First-principles data

Calculations on a neutral nitrogen interstitial (N_i) in Zr2N2O (space group No. 139) (25-atom cell) with DFT-HSE06 yield a calculated largest gap near E_F of 2.225 eV, a calculated energy separation between the highest filled and lowest empty states of 2.225 eV, a total magnetic moment per cell of 1 μ_B and a largest local spin magnetic moment μ_spin of 0.436 μ_B.
With DFT-PBEsol, we obtain for the HgSe(100) surface (space group No. 31) (15.8 Å film) an ionization energy of 4.94 eV. Experimentally, HgSe (F-43m) has an ionisation energy of 5.8 eV (photoelectric threshold).
Calculations on substitutional gallium on the molybdenum site (Ga_Mo) (site 2 of 2) in Mo3VSe8 (space group No. 187) (1 in 9) with DFT-HSE06 yield a largest local spin magnetic moment μ_spin of 1.279 μ_B.
Calculations on the Hf3Zr6N(110) surface (space group No. 36) (8.3 Å film) with SevenNet-0 (machine-learned potential) yield a surface energy γ of 1.20 J m-2.
With DFT (LDA), we obtain for neutral copper on the indium site (CuIn) (10-fold site) in CaCu4In8 (space group No. 12) (26-atom cell, from the pure elements) (remark: doubtful: it includes the strain energy of another functional's geometry) a formation enthalpy of -0.11 eV.
With DFT (LDA), we obtain for substitutional chlorine on the bromine site (ClBr) (next to 2 Mg and 1 Ni) in Mg2NiBr6 (space group No. 12) (1 in 18) a total magnetic moment per cell of 6 μ_B and a largest local spin magnetic moment μ_spin of 1.341 μ_B.
With DFT-r2SCAN, we obtain for S substituting for P (next to 1 Al and 3 In) in In2Al5P3Sb4 (space group R3m) (16.7% S) a cell length a of 4.264 Å, a c lattice constant of 72.65 Å, an average distance from the dopant site to its 4 nearest neighbors of 2.542 Å and a ΔV/V (per-atom volumes) of 0.865 %.
Calculations on neutral arsenic on the indium site (AsIn) (next to 3 As and 1 Sb) in ordered InAs0.875Sb0.125 (space group No. 115) (32-atom cell) with DFT-HSE06 yield a calculated largest gap near E_F of 0.475 eV and a calculated energy separation between the highest filled and lowest empty states of 0.475 eV.